{"compound": "ferroelectric tin thiohypodiphosphate", "method": "HSE06 hybrid DFT", "calculated band gap [eV]": 2.82}